lead ruthenium oxide PbRuO₃ (P6₃mc)
functional: SG4
calculated band gap: 0.00 eV

intermetallic Ca₃PtAl₃Sn₂(101̄0) slab (P6̄2m), 18.8 Å film
functional: HISS+SOC
density of states within about 0.2 eV of the Fermi level: 0.335 states/eV per atom

intermetallic Mg₂YAu (F4̄3m), Ca_Y center, 1 in 8
functional: DFT-LDA
density of states within about 0.4 eV of the Fermi level: 0.544 states/eV per atom

intermetallic Ca₂Zn₃Al (P6₃/mmc)
functional: r2SCAN meta-GGA
formation energy: -0.33 eV/atom

NaLiB₂C₂ (Pmm2)
functional: PET-OMAD-S (machine-learned potential)
volume: 8.6 Å³/atom

TiPbO4 (I41md), neutral Ti vacancy, 24-atom cell
functional: DD-RSH-CAM
remark: doubtful: the cell's symmetry or starting geometry may have kept it from a lower structure
net spin moment of the cell: 4 μB

CaNiCN (P4/nmm)
functional: r²SCAN+rVV10
calculated band gap: 0.00 eV

MgZnSiO₄ (Pmc2₁), Li_Mg center, 1 in 4
functional: r2SCAN meta-GGA
substitution energy: 3.08 eV

Sc4AsTe4 (C2/m), (010) surface, 4.0 Å film
functional: GGA-PBEsol
surface energy: 0.72 J/m2

Cd₃Zn₂S₂Te₃ (R3m)
functional: PET-MAD-S 1.6+D3(BJ) (machine-learned potential)
remark: without LO-TO splitting
highest zone-center phonon frequency: 314 cm-1

Hf₆Sb₂As (P6̄2m)
functional: PET-OMat-S (machine-learned potential)
volume: 21.1 Å³/atom

intermetallic VNiGa(101̄0) slab (P6₃/mmc), 10.7 Å film
functional: DFT-LDA
remark: doubtful: it includes the strain energy of another functional's geometry
surface energy: 2.46 J/m2

Sc₄Ni₆SiGe (P3̄m1)
functional: TM
remark: doubtful: it includes the strain energy of another functional's geometry
energy of mixing from Sc2Ni3Si and Sc2Ni3Ge in the P63/mmc structure: -1.068 meV/atom

intermetallic Hf₂Ti₄In₃ (C2/m)
functional: MS-B86bl
density of states within about 0.2 eV of the Fermi level: 0.820 states/eV per atom

thallium gold oxide TlAu₃O₆ (C2/m), nanosheet, 2 layers
functional: HSE06+D3
cleavage energy: 0.46 J/m2

intermetallic MnPdNiGa (I4̄m2)
functional: PBEsol+DMFT
largest lasting moment of a d shell in the paramagnet: 3.686 μB
largest instantaneous moment of a d shell: 3.811 μB